First-principles data

Compound; Space group; Case; Method; Remark; Result
HfPd; P4/nmm; +3% biaxial strain in the (110) plane; r2SCAN+rVV10; -; "density of states within about 0.2 eV of the Fermi level 0.865 states/eV per atom; mean Fermi velocity 2.346 10⁵ m/s"
VHf2TaSi4; Pmmm; -; revTPSS; -; density of states within about 0.2 eV of the Fermi level 0.500 states/eV per atom
TiMnPt2; P4/mmm; cell parameters taken from ZrMnPt2; DFT-PBEsol; doubtful; "density of states within about 0.2 eV of the Fermi level 0.684 states/eV per atom; mean Fermi velocity 3.318 10⁵ m/s; spin polarisation near the Fermi level -77.73 %; largest spin moment on one atom 3.228 μB; magnetocrystalline anisotropy (positive for an easy axis) 0.509 meV/atom; magnetocrystalline anisotropy per volume (positive for an easy axis) 5.269 MJ/m³"
W3CrB4; Imm2; -1.5% uniaxial deformation along [100]; MS-B86bl; -; density of states within about 0.2 eV of the Fermi level 0.393 states/eV per atom